single Pd atom on unsupported graphene with a six-carbon hole (one ring) functionalized with F, one per rim atom on all 6 rim atoms, where the adatom comes to rest by r2SCAN+rVV10 => Bader charge of Pd 0.26 e, Hirshfeld moment of Pd 0.00 μB, net spin moment 0 μB, shortest Pd-C distance 2.04 Å
Pd adatom on monolayer 1H-MoS2 (free-standing, one S vacancy in the upper face) under 4% biaxial tension, adsorption from the upper side, relaxed by r2SCAN+rVV10 => Bader charge of Pd -0.20 e, Hirshfeld moment of Pd 0.00 μB, net spin moment 0 μB, shortest Pd-Mo distance 2.65 Å
one Pd atom on free-standing monolayer h-BN with a six-atom hole (one ring) whose 6 rim atoms each carry one H, where it lands by r2SCAN+rVV10 => Bader charge of Pd -0.01 e, Hirshfeld moment of Pd 0.00 μB, net spin moment 0 μB, shortest Pd-H distance 1.83 Å
single Pd atom on freestanding 1H-NbS2 monolayer with one S vacancy in the top S layer, adsorption from the upper side, relaxed by rev-vdW-DF2 => Bader charge of Pd -0.36 e, Hirshfeld moment of Pd 0.00 μB, net spin moment 0 μB, shortest Pd-Nb distance 2.64 Å